{"formula": "pristine ruthenium (0001) substrate", "case": "N atom (bonded to 2 C and Ta, and to Ru of the surface; one of 2 alike) of intact adsorbed Ta(NtBu)(NEt2)3, at a coverage of 0.63/nm²", "xc": "r2SCAN ΔSCF on r2SCAN+rVV10 geometries", "remark": "its lab check passed, but had no case like this", "core-level N 1s binding energy (from the Fermi level, calibrated to one measured line) [eV]": 398.03}
{"formula": "NH2/NH-terminated β-Si3N4(0001) with 6.0 NH2 nm⁻² and 6.0 NH nm⁻²", "case": "N atom (in H8NSi3; bonded to 3 Si) of the adsorbed product of the step N-H* + SiH3(NSi2H6) → N-SiH2(NSi2H6)* + H2, at a coverage of 0.67/nm²", "xc": "r2SCAN ΔSCF on r2SCAN+rVV10 geometries", "remark": "its lab check passed, but had no case like this; the product may have lower forms", "core-level N 1s binding energy (from the vacuum level of the adsorbate-free surface, calibrated to one measured line) [eV]": 402.26, "core-level N 1s binding-energy shift (relative to the substrate's own line) [eV]": 1.84, "initial-state part of the N 1s shift (relative to the substrate's own line) [eV]": 1.31, "final-state (screening) part of the N 1s shift (relative to the substrate's own line) [eV]": 0.53}
{"formula": "fluorinated m-HfO2(-111) slab with 18.3 F atoms per nm² of surface", "case": "N atom (bonded to 2 C and Zr; one of 2 alike) of intact adsorbed ZrCp(NMe2)3, at a coverage of 0.76/nm²", "xc": "HSE06 ΔSCF on r2SCAN+rVV10 geometries", "remark": "its lab check passed, but had no case like this; the surface is metastable, as it has a lower form; partly dissociated, with a bond stretched by over 18%; a bond of the surface opens", "core-level N 1s binding energy (from the vacuum level of the adsorbate-free surface, calibrated to one measured line) [eV]": 404.38}
{"formula": "α-cristobalite SiO2(101) slab with a surface F density of 4.9 atoms/nm²", "case": "N atom (in C2H6N; bonded to 2 C, and to Si of the surface) of reacted Zr(NMe2)4 (split into C6H18FN3Zr (with F from the slab, on O and Si) and C2H6N (on Si)), at a coverage of 0.61/nm²", "xc": "HSE06 ΔSCF on r2SCAN+rVV10 geometries", "remark": "its lab check passed, but had no case like this; other products may be lower", "core-level N 1s binding energy (from the vacuum level of the adsorbate-free surface, calibrated to one measured line) [eV]": 405.23}
{"formula": "bare α-Al2O3(0001)", "case": "N atom (in NH2; bonded to 2 H, and to Al of the surface) of the adsorbed product of the step NH3 → NH2* + H* (NH3 dissociates at a bond to H), coverage 0.73 per nm²", "xc": "PBEsol ΔSCF on r2SCAN+rVV10 geometries", "remark": "the product may have lower forms", "core-level N 1s binding energy (from the vacuum level of the adsorbate-free surface, calibrated to one measured line) [eV]": 402.44}